DFT results

According to r2SCAN-D4/SMD//B3LYP-D4, the cleavage of the Ge–Sn bond by aqueous F⁻ in the GeH$_2$(OH)-SnH$_3$ cluster model of GeSn (3 more waters included explicitly, 1 mol dm⁻³ etchant, proceeds directly with no adduct) (remark: this method missed its lab check) has a complexation free energy at 25 °C (reactant complex minus separated reactants) of 21.5 kJ mol⁻¹, a G(TS1) − G(separated reactants) for Ge-F formation and Ge-Sn cleavage at 25 °C of 95.7 kJ mol⁻¹, an intermediate free energy referenced to the free reactants (bond broken, entering group bonded to the centre, 25 °C) of 68.2 kJ mol⁻¹, a free energy of the Ge–O bond-forming/H-transfer transition state TS2 at 25 °C relative to the reactants at infinite separation of 111.6 kJ mol⁻¹ and a G$_{rel}$ of the product complex (25 °C, reference: infinitely separated reactants) of 49.8 kJ mol⁻¹. At the ωB97M-V/C-PCM//B3LYP-D4 level, the aqueous-phase breaking of the Ge-H bond of Ge(OH)$_3$-H by the F⁻ ion (associative pathway, 3 additional explicit waters, etchant concentration 1 mol/L) (remark: this method missed its lab check) shows a complexation free energy at 25 °C (reactant complex minus separated reactants) of 8.4 kJ mol⁻¹, a free energy of the Ge–F bond-forming transition state TS1 relative to the isolated reactants at 25 °C of 21.6 kJ mol⁻¹, a ΔG of the first intermediate (adduct) vs. separated reactants at 25 °C of 11.2 kJ mol⁻¹, a Gibbs energy of the Ge–H cleavage transition state (TS2) at 25 °C measured from the reactants at infinite separation of 130.8 kJ mol⁻¹, a Gibbs free energy change at 25 °C from the separated reactants to the second intermediate, with the bond broken and a new group bonded to the central atom of 121.5 kJ mol⁻¹ and a free energy of the third transition state (2 hydrogen transfers) relative to the isolated reactants at 25 °C of 126.8 kJ mol⁻¹. At the r2SCAN-D4/SMD//B3LYP-D4 level, Si nitride Si-N bond cleavage by HF + H$_3$O⁺ (SiF$_3$-NH$_2$ cluster, water as solvent) (associative reaction path, 1 M etchant as a preformed complex, 3 added explicit waters) (remark: this method missed its lab check) shows a complexation free energy at 25 °C (reactant complex minus separated reactants) of 32.9 kJ mol⁻¹, a G(TS1) − ΣG(isolated reactants) at 25 °C (Si–F bond formation and 2 H transfers) of 34.4 kJ mol⁻¹, a ΔG of the first intermediate (adduct) vs. separated reactants at 25 °C of -54.4 kJ mol⁻¹, a Gibbs free energy of TS2 (Si–O bond formation) relative to the separated reactants at 25 °C of -51.6 kJ mol⁻¹, a Gibbs energy ΔG of the 2nd intermediate (addition complex) relative to the infinitely separated reactants at 25 °C of -71.1 kJ mol⁻¹ and a relative Gibbs energy of transition state 3 (Si-N cleavage and 2 H transfers, separated reactants = 0, 25 °C) of 0.5 kJ mol⁻¹. According to ωB97M-V/SMD//B3LYP-D4, the aqueous oxidation of the Si-Si bond of Si(OH)F2-SiH3 (a cluster model of silicon) by HO2⁻ (3 further explicit waters, etchant at 1 mol/L, multistep oxidation) (remark: this method missed its lab check) has a complexation free energy at 25 °C (reactant complex minus separated reactants) of -28.1 kJ mol⁻¹, a G(TS1) − ΣG(isolated reactants) at 25 °C (Si–O bond formation and 2 H transfers) of 6.8 kJ mol⁻¹, a relative Gibbs energy of the intermediate adduct (25 °C, separated reactants taken as zero) of -39.8 kJ mol⁻¹, a free energy of the second transition state (Si–O bond forming, Si–Si and O–O bonds breaking, hydrogen transfer) with respect to the isolated reactants at 25 °C of -9.0 kJ mol⁻¹ and a G$_{rel}$ of the product complex (25 °C, reference: infinitely separated reactants) of -591.2 kJ mol⁻¹. At the ωB97M-V/C-PCM//B3LYP-D4 level, the aqueous cleavage of the Si-H bond of Si(SiH3)(OH)2-H (a cluster model of silicon) by HF2⁻ (3 further explicit waters, etchant at 1 mol/L, associative path) (remark: this method missed its lab check) shows a complexation free energy at 25 °C (reactant complex minus separated reactants) of 9.4 kJ mol⁻¹, a free energy of the Si–F bond-forming transition state TS1 relative to the isolated reactants at 25 °C of 49.7 kJ mol⁻¹, a relative Gibbs energy of the intermediate adduct (25 °C, separated reactants taken as zero) of 26.0 kJ mol⁻¹, a ΔG(TS2, Si–H cleavage + H transfer) vs. separated reactants at 25 °C of 46.1 kJ mol⁻¹ and a G$_{rel}$ of the product complex (25 °C, reference: infinitely separated reactants) of -88.9 kJ mol⁻¹. At the ωB97M-V/C-PCM//B3LYP-D4 level, aqueous-phase Zr–O bond scission by HF + H$_3$O⁺ in the ZrO$_2$ model cluster Zr(OH)$_2$F-OZr(OH)$_3$ (3 more waters included explicitly, 1 mol dm⁻³ etchant with its components already associated, metal first takes up the new ligand) (remark: this method missed its lab check; includes the metal's uptake of water; the metal may hold too few waters; forms with a further bridge, which can be much lower, were left out) shows a complexation free energy at 25 °C (reactant complex minus separated reactants) of -128.0 kJ mol⁻¹, a free energy of the Zr–F bond-forming transition state TS1 relative to the isolated reactants at 25 °C of -128.2 kJ mol⁻¹, a G(first intermediate) − G(separated reactants) at 25 °C (intermediate with the bond intact and a new non-water group on the metal) of -224.1 kJ mol⁻¹, a Gibbs free energy change from the isolated reactants to the second transition state (involving 2 H transfers) at 25 °C of -150.3 kJ mol⁻¹, a free energy of intermediate 2, with the bond unbroken and a new non-aqua ligand on the metal centre, relative to the isolated reactants at 25 °C of -225.0 kJ mol⁻¹ and a Gibbs energy ΔG at 25 °C of the third intermediate referenced to the separated reactants (uncleaved bond, new ligand other than water at the metal centre) of -156.5 kJ mol⁻¹. At the ωB97M-V/SMD//B3LYP-D4 level, the breaking of the silicon–oxygen bond of SiF$_3$–OB(OH)$_2$, a molecular model of borosilicate glass, by solvent water (pure water, 3 explicit water molecules added, via the associative pathway) (remark: this method missed its lab check) shows a complexation free energy at 25 °C (reactant complex minus separated reactants) of 12.0 kJ mol⁻¹, a free energy of the Si–O bond-forming transition state TS1 relative to the isolated reactants at 25 °C of 28.6 kJ mol⁻¹, a ΔG of the first intermediate (adduct) vs. separated reactants at 25 °C of 6.8 kJ mol⁻¹, a Gibbs energy ΔG of the 2nd intermediate (addition complex) relative to the infinitely separated reactants at 25 °C of 3.7 kJ mol⁻¹, a Gibbs energy ΔG of transition state 3 (hydrogen transfer step) with respect to infinitely separated reactants at 25 °C of 20.0 kJ mol⁻¹ and a G(INT3, adduct) − G(separated reactants) at 25 °C of 16.4 kJ mol⁻¹. According to ωB97M-V/C-PCM//B3LYP-D4, hydrolysis of the Si–C bond in the SiCN cluster model Si(NH$_2$)$_3$-CH$_2$SiH$_3$ by H2O in aqueous solution (pure water, 3 explicit water molecules added, via the associative pathway) (remark: this method missed its lab check) has a complexation free energy at 25 °C (reactant complex minus separated reactants) of 20.1 kJ mol⁻¹, a free energy of the Si–O bond-forming transition state TS1 relative to the isolated reactants at 25 °C of 78.6 kJ mol⁻¹, a ΔG of the first intermediate (adduct) vs. separated reactants at 25 °C of 5.6 kJ mol⁻¹, a relative Gibbs energy of TS2 at 25 °C (forming Si–O bond, 2 H transfers, separated reactants = 0) of 97.7 kJ mol⁻¹, a Gibbs energy ΔG of the 2nd intermediate (addition complex) relative to the infinitely separated reactants at 25 °C of 24.3 kJ mol⁻¹ and a Gibbs energy of the third transition state relative to the separated reactants (Si-C breaks and H transfer, 25 °C) of 115.8 kJ/mol.